Relaxed structures from a DFT study of a recoiling Si atom in SiGe (F-43m); bonded to 4 Ge, 144-atom cell at 0 K, 46° from pointing at a bonded neighbour, on a line that passes 1.1 Å from the Ge atom 4.5 Å ahead

They can include metastable forms, forms that only their symmetry keeps from distorting, and reference structures, such as a clean host or a free molecule. Many lattices were held, and may come from another functional. Learned potentials proposed many of the starting structures, and made any amorphous part.

A supercell after a recoil (72 Ge and 72 Si atoms), relaxed in r2SCAN:
144
Lattice="11.1062 -8.3296 -8.3296 11.1062 -8.3296 8.3296 -11.1062 -8.3296 8.3296" pbc="T T T"
Ge 9.596 -9.72 -6.89
Si 8.212 -8.317 -5.517
Ge 15.171 -12.475 -4.118
Ge 12.353 -9.754 -4.145
Ge 6.832 -9.702 -4.123
Si 8.209 -11.19 -2.83
Si 10.978 -8.342 -2.758
Si 5.38 -13.849 -2.661
Si 16.581 -13.814 -2.71
Si 13.768 -11.093 -2.74
Si 5.468 -8.305 -2.733
Ge 9.596 -15.244 -1.363
Ge 15.165 -15.229 -1.365
Ge 12.356 -12.498 -1.398
Ge 9.585 -9.757 -1.401
Ge 4.091 -9.709 -1.352
Ge 4.036 -15.29 -1.305
Ge 6.83 -12.481 -1.337
Ge 6.843 -6.91 -1.34
Ge 4.101 -4.13 -1.344
Si 5.452 -16.674 0.049
Si 10.984 -16.61 0.038
Si 16.556 -16.637 0.014
Si 8.213 -13.876 0.045
Si 13.771 -13.841 0.023
Si 10.975 -11.116 0.015
Si 2.717 -8.327 0.034
Si 8.226 -8.328 0.027
Si 22.093 -16.649 0.075
Si 2.691 -13.903 0.083
Si 0.031 -11.164 0.054
Si 5.466 -11.088 0.056
Si 5.471 -5.52 0.061
Si 2.666 -2.793 0.051
Ge 9.625 -18.026 1.436
Ge 15.142 -17.991 1.398
Ge 6.848 -15.291 1.439
Ge 12.377 -15.222 1.429
Ge 17.954 -15.249 1.402
Ge 4.117 -12.524 1.442
Ge 9.595 -12.485 1.436
Ge -1.488 -12.447 1.417
Ge 15.17 -12.438 1.422
Ge 1.439 -9.817 1.445
Ge 6.842 -9.693 1.447
Ge 12.34 -9.732 1.436
Ge 4.085 -6.927 1.429
Ge 1.264 -4.229 1.401
Ge 4.058 -18.051 1.455
Ge 1.272 -15.258 1.466
Si -3.238 -5.709 2.645
Si -0.04 -8.435 2.702
Si 11.01 -19.418 2.821
Si 16.484 -19.35 2.837
Si 2.665 -16.664 2.845
Si 8.242 -16.652 2.84
Si 13.794 -16.605 2.783
Si 5.473 -13.912 2.837
Si 10.977 -13.865 2.838
Si 16.576 -13.851 2.776
Si -0.128 -13.85 2.821
Si 8.215 -11.1 2.836
Si 13.733 -11.107 2.824
Si -2.89 -11.047 2.806
Si 5.472 -8.291 2.837
Si 10.978 -8.326 2.823
Si 2.689 -5.547 2.809
Si -0.144 -2.843 2.779
Si 5.475 -19.398 2.87
Si 2.776 -11.152 2.857
Ge -1.587 -4.34 4.018
Ge 12.451 -18.039 4.147
Ge 1.265 -6.954 4.128
Ge 15.151 -20.806 4.212
Ge -1.508 -15.254 4.2
Ge 4.066 -15.266 4.248
Ge 9.619 -15.271 4.241
Ge 15.221 -15.249 4.16
Ge -4.269 -12.461 4.183
Ge 1.271 -12.468 4.195
Ge 6.836 -12.507 4.231
Ge 12.378 -12.495 4.223
Ge -1.491 -9.679 4.175
Ge 4.099 -9.698 4.225
Ge 9.605 -9.713 4.225
Ge 6.854 -6.895 4.236
Ge 9.624 -20.721 4.296
Ge 6.866 -17.991 4.285
Ge -4.421 -6.938 4.298
Si 11.136 -16.63 5.527
Si 13.884 -13.834 5.537
Si -0.142 -5.576 5.514
Si 11.01 -22.198 5.598
Si 13.788 -19.419 5.597
Si -2.887 -13.852 5.586
Si 2.626 -13.866 5.58
Si 8.216 -13.883 5.644
Si -5.652 -11.071 5.584
Si -0.11 -11.062 5.583
Si 5.451 -11.1 5.614
Si 10.993 -11.103 5.622
Si -2.895 -8.297 5.574
Si 2.665 -8.303 5.565
Si 8.23 -8.312 5.611
Si 5.475 -16.611 5.687
Si 8.303 -19.254 5.761
Ge 12.546 -15.242 6.877
Ge 9.625 -23.581 6.994
Ge 12.454 -20.873 6.975
Ge 6.869 -20.731 7.026
Ge 4.058 -18.035 6.982
Ge 1.238 -15.255 6.961
Ge -1.497 -12.462 6.973
Ge 9.614 -12.508 7.008
Ge 3.946 -12.419 6.955
Ge -4.254 -9.701 6.972
Ge 1.256 -9.656 6.973
Ge 6.848 -9.715 6.988
Ge 12.362 -9.716 7.028
Ge 9.92 -17.892 7.125
Ge 6.779 -15.133 7.125
Si 11.063 -13.983 8.252
Si 8.24 -22.178 8.368
Si 5.476 -19.333 8.405
Ge 2.663 -16.618 8.405
Si -0.125 -13.864 8.362
Si 5.271 -13.77 8.38
Si -2.874 -11.08 8.374
Si 8.208 -11.112 8.391
Si 2.611 -11.043 8.371
Ge 10.026 -16.041 8.976
Si 7.777 -15.783 9.237
Ge 6.68 -12.389 9.743
Ge -1.503 -15.245 9.773
Si 4.033 -15.215 9.8
Ge -4.254 -12.454 9.789
Ge 1.267 -12.486 9.756
Ge 6.777 -17.896 9.885
Si 2.661 -13.872 11.146
Si 5.273 -16.63 11.247
Si -2.861 -13.818 11.199
Ge 1.265 -15.265 12.531
Ge 3.948 -18.057 12.595
Si 2.611 -16.648 13.975

A supercell after a recoil (72 Ge and 72 Si atoms), relaxed in r2SCAN:
144
Lattice="11.1062 -8.3296 -8.3296 11.1062 -8.3296 8.3296 -11.1062 -8.3296 8.3296" pbc="T T T"
Si 11.062 -8.343 -8.26
Ge 9.674 -9.715 -6.835
Si 8.248 -8.329 -5.462
Si 11.067 -11.089 -5.421
Ge 6.85 -9.742 -4.109
Ge 15.193 -12.487 -4.041
Ge 9.647 -12.443 -4.046
Ge 12.476 -9.72 -4.01
Si 5.263 -8.478 -2.85
Si 5.452 -13.865 -2.69
Si 11.023 -13.865 -2.686
Si 16.569 -13.881 -2.657
Si 8.233 -11.083 -2.665
Si 11.046 -8.343 -2.658
Si 13.889 -11.097 -2.578
Ge 5.929 -6.288 -2.241
Ge 9.59 -15.27 -1.354
Ge 4.092 -15.258 -1.285
Ge 15.177 -15.273 -1.293
Ge 6.844 -12.489 -1.299
Ge 12.421 -12.491 -1.28
Ge 4.021 -9.752 -1.267
Ge 9.654 -9.731 -1.278
Ge 4.063 -4.163 -1.345
Si 7.621 -6.37 -0.529
Si 10.953 -16.644 0.042
Si 5.468 -16.656 0.099
Si 16.548 -16.673 0.097
Si 2.668 -13.879 0.103
Si 8.231 -13.886 0.077
Si 13.799 -13.886 0.091
Si -0.142 -11.095 0.118
Si 5.449 -11.117 0.099
Si 11.036 -11.112 0.116
Si 2.663 -8.32 0.101
Si -0.114 -5.548 0.107
Si 2.687 -2.777 0.095
Si 8.324 -8.423 0.219
Si 5.483 -5.464 0.189
Ge 12.323 -15.257 1.417
Ge 15.113 -18.054 1.455
Ge 4.072 -18.037 1.49
Ge 9.617 -18.029 1.489
Ge 1.281 -15.265 1.497
Ge 6.856 -15.269 1.487
Ge 17.951 -15.292 1.471
Ge -1.537 -12.505 1.47
Ge 4.067 -12.503 1.493
Ge 9.616 -12.498 1.479
Ge 15.223 -12.519 1.476
Ge 6.824 -9.752 1.517
Ge 1.269 -9.708 1.491
Ge 12.443 -9.723 1.497
Ge 4.085 -6.953 1.484
Ge -1.532 -6.907 1.505
Ge 1.296 -4.163 1.49
Si -3.189 -11.101 2.538
Si 16.537 -19.428 2.842
Si 13.597 -16.724 2.779
Si 10.979 -19.45 2.888
Si 5.456 -19.376 2.933
Si 2.691 -16.647 2.887
Si 8.237 -16.646 2.893
Si 16.502 -13.976 2.87
Si -0.135 -13.873 2.882
Si 5.468 -13.888 2.883
Si 11.004 -13.874 2.87
Si 2.673 -11.102 2.863
Si 8.239 -11.123 2.889
Si 13.853 -11.11 2.855
Si -0.141 -8.315 2.858
Si 5.46 -8.331 2.887
Si -2.854 -5.478 2.901
Si 2.697 -5.543 2.871
Si 11.105 -8.354 2.952
Ge 14.989 -15.392 4.118
Ge -1.662 -9.736 4.062
Ge -4.298 -12.522 4.182
Ge 1.272 -12.484 4.242
Ge 12.417 -12.482 4.242
Ge -4.268 -6.9 4.214
Ge 1.282 -6.938 4.244
Ge 9.618 -20.83 4.3
Ge 15.171 -20.797 4.272
Ge 12.293 -18.059 4.32
Ge 6.857 -18.013 4.315
Ge -1.472 -15.297 4.292
Ge 4.085 -15.276 4.279
Ge 9.619 -15.258 4.288
Ge 6.849 -12.505 4.284
Ge 4.059 -9.712 4.256
Ge 9.643 -9.735 4.269
Ge 6.848 -6.942 4.282
Si -0.143 -11.028 5.523
Si 2.675 -13.874 5.631
Si 13.762 -13.921 5.61
Si -5.629 -11.097 5.592
Si 5.454 -11.094 5.638
Si 11.037 -11.108 5.649
Si 8.239 -8.353 5.644
Si -2.904 -8.324 5.575
Si 2.681 -8.309 5.636
Si 11.024 -22.232 5.66
Si 8.225 -19.43 5.705
Si 13.741 -19.441 5.658
Si 5.474 -16.643 5.717
Si 8.242 -13.877 5.688
Si -2.775 -13.792 5.658
Si 10.903 -16.662 5.752
Ge 9.646 -23.648 7.021
Ge 1.353 -15.301 7.034
Ge 12.37 -15.267 7.046
Ge 4.038 -12.458 7.004
Ge 9.638 -12.474 7.049
Ge -1.418 -12.384 7.023
Ge -4.264 -9.702 7.008
Ge 1.244 -9.678 6.975
Ge 6.845 -9.726 7.044
Ge 12.476 -9.712 6.983
Ge 6.859 -20.847 7.077
Ge 12.364 -20.819 7.056
Ge 6.835 -15.242 7.101
Ge 4.261 -18.088 7.218
Ge 9.443 -18.009 7.224
Si 8.262 -22.269 8.397
Si 2.747 -16.672 8.448
Ge -0.078 -13.898 8.447
Si 5.426 -13.816 8.398
Si -2.872 -11.068 8.418
Si 2.628 -11.093 8.374
Si 8.252 -11.09 8.44
Si 5.771 -19.457 8.718
Si 7.931 -16.64 8.748
Ge 4.114 -15.241 9.804
Ge 1.321 -12.47 9.844
Ge 6.839 -12.473 9.803
Ge -1.421 -15.336 9.934
Ge -4.225 -12.416 9.89
Si 5.759 -16.618 10.901
Si -2.861 -13.892 11.234
Si 2.717 -13.873 11.216
Ge 4.257 -18.005 12.407
Ge 1.366 -15.267 12.625
Si 2.818 -16.663 13.912
